Computed values

With DFT (PBE), we obtain for wurtzite AlSb a volumetric mass density of 4.084 g/cm³, an average nearest-neighbour interatomic distance of 2.695 Å, a lattice parameter a of 4.394 Å, a unit-cell parameter c of 7.233 Å and a minimum distance from Al to any other atom of 2.695 Å. Measurements on AlSb (zinc blende, F-43m) find a density of 4.2775 g/cm³ (300 K, X-ray density).